DFT results

At the HSE06//r²SCAN+rVV10 level, the removal of one surface atom as GeCl4(g) on Si0.5Ge0.5(100)-(2×1), with one H on each dimer atom, after adsorbing 3.3 HCl per nm² (1.23 nm² cell) (remark: not checked against measurements; a rebuilt layer, which a real surface needn't reach; an upper bound; one random arrangement of the alloy) shows a removal energy (at the easiest site found, with any ligands taken from the surface) of 3.61 eV.
At the r²SCAN+rVV10 level, the removal of one surface atom as SiI2(g) on initially unpassivated, dimerized silicon (100) in the buckled p(2×2) structure, after adsorbing 3.4 iodine atoms per nm² (periodic surface cell, 1.18 nm² in area) (remark: not checked against measurements; an upper bound) shows a removal energy (at the easiest site found, with any ligands taken from the surface) of 5.77 eV.
According to rev-vdW-DF2//r²SCAN+rVV10, the removal of one surface atom as WO2Cl2(g) on initially bare m-WO₃(001) at an oxygen replacement density of 3.7 nm⁻², with 2 Cl taking the place of each O (periodic surface cell, 1.08 nm² in area) (remark: not checked against measurements; an upper bound) has a removal energy (at the easiest site found, with any ligands taken from the surface) of 3.37 eV.
According to rev-vdW-DF2//r²SCAN+rVV10, the removal of one surface atom as GeF(g) on Ge(100) 2×1 with each dimer OH-capped on one atom and H-capped on the other, the OH-capped atoms all on the same side of the row, and 3.1 F per nm² substituted for OH (periodic surface cell, 1.28 nm² in area) (remark: not checked against measurements; an upper bound) has a removal energy (at the easiest site found, with any ligands taken from the surface) of 4.19 eV.